Simulation summary

We ran r2SCAN on a K substitutional on Ti in TiN [Fm-3m] and found that its Bader charge of K is 0.59 e, its magnetic moment of K is 0 μB, its relaxation volume is 9.8 Å³ and its shortest K-N distance is 2.31 Å.